According to r²SCAN, an Au1 Cu5(1 0 0) slab (space group Cmmm) (3.7 Å slab) has a mean nearest-neighbour distance of 2.482 Å, a vertical distance between the film's topmost and bottommost nuclei of 2.216 Å and a separation of the closest pair of atoms of 2.425 Å. At the HISS level, the neutral Ta vacancy (site 2 of 3) in C1 Ga6 Ta10 (space group P-31m) (34-atom supercell) shows a density of states within about 0.4 eV of the Fermi energy of 0.340 states/eV per atom. According to HSE03, a W atom occupying an Ag lattice site in φ-AgIn2 (space group I4/mcm) (1 out of 8) has a density of states within about 0.4 eV of the Fermi energy of 0.450 states/eV per atom. At the r²SCAN+D3(BJ)-ATM level, the (001) surface of FrCdI3 (space group C2/m) (18.2 Å film) shows a calculated smallest valence-to-conduction band gap at the same k-point of 3.353 eV. At the GGA-PBEsol level, In3 S5 Se1 Y3 (space group Cm) shows a calculated density of 4.690 g/cm3, a mean nearest-neighbour distance of 2.820 Å, an a-axis length of 6.794 Å, a b of 11.77 Å, a unit-cell parameter c of 7.865 Å and a conventional unit cell angle β of 106.7 °. At the vdW-DF-cx level, Zr substituting for Sc (8-fold site) in Sc5Si3 (space group P63/mcm) (1 in 30) shows a density of states within about 0.4 eV of the Fermi energy of 0.712 states/eV per atom. At the rev-vdW-DF2 level, an Ag1 Au1 Pd1 Sn1(1 1 0) slab (space group F-43m) (18.4 Å slab) shows a density of states within about 0.2 eV of the Fermi energy of 0.377 states/eV per atom. At the HSE06 level, Ta substituting for Fe (next to 4 Fe and 4 Si) in Fe3Si (space group Fm-3m) (1 in 24) shows a density of states within about 0.4 eV of the Fermi energy of 0.332 states/eV per atom, a spin polarization P close to the Fermi level of -16.34 %, a total spin moment per cell of 58.51 μ_B and a highest spin magnetic moment among all atomic sites of 3.189 μ_B. At the MS-PBEl level, a zircon-type lutetium orthovanadate(1 0 0) slab (space group I4_1/amd) (10.5 Å slab) shows an E_vac − E_VBM of 7.4 eV. According to r²SCAN, an Au1 La4 Ru1(1 1 0) slab (space group C2/c) (13.9 Å slab) has a mean nearest-neighbour distance of 2.927 Å, a vertical distance between the film's topmost and bottommost nuclei of 12.41 Å and a separation of the closest pair of atoms of 2.741 Å. At the GGA-PBEsol level, an Ag2 As1 S3(0 1 0) slab (space group Imm2) (22.8 Å slab) (remark: doubtful) shows a surface energy γ of 0.2 J m-2. According to PET-OMat-S (machine-learned potential), N1 Ni6 Zn2 (space group Fm-3m) has a ΔE_f of -0.2 eV per atom.